Simulation summary

PET-OMat-S+D3(BJ) (machine-learned potential) run on trigonal Te (space group P3221) finished: G_VRH = 13.47 GPa, Young's modulus E in the Hill approximation = 35.74 GPa, C11 = 45.22 GPa, C12 = 20.41 GPa, C13 = 36.82 GPa, C33 = 55.78 GPa; vs experimental value: shear modulus 16 GPa (trigonal), Young's modulus 40 GPa (hexagonal), C11 32.8 GPa (trigonal, adiabatic), C12 9 GPa (single crystal, 293 K, ultrasonic), C13 24.9 GPa (trigonal, single crystal, 298 K), C33 70.8 GPa (trigonal, single crystal, 298 K)
PET-OMat-S (machine-learned potential) run on trigonal In3Ga3P4Sb2 (space group P3m1) finished: G_VRH = 26.99 GPa, Young's modulus E in the Hill approximation = 69.11 GPa, C11 = 88.56 GPa, C12 = 32.11 GPa, C13 = 30.86 GPa, C33 = 108.8 GPa